First-principles data

[r2SCAN] melt-quenched amorphous InGaZnO4 (quench rate 3 K/ps), O atom (bonded to 2 In and 2 Zn; 3.86 Å from the defect) at interstitial H (charge +1; as a hydroxyl; nearest metals Zn at 2.3 Å, Ga at 2.4 Å, Zn at 2.4 Å, In at 2.6 Å and Zn at 2.7 Å) (remark: such values missed their lab check; a learned potential made the glass): nuclear quadrupole coupling constant C_Q of ¹⁷O = -4.30 MHz, EFG asymmetry parameter η = 0.58